formula & space group & theory & remark & top zone-centre optical mode [cm-1] \\
\hline
Mn2GaSi & P4/mmm & DFT (r2SCAN) & doubtful; without LO-TO splitting & 384 \\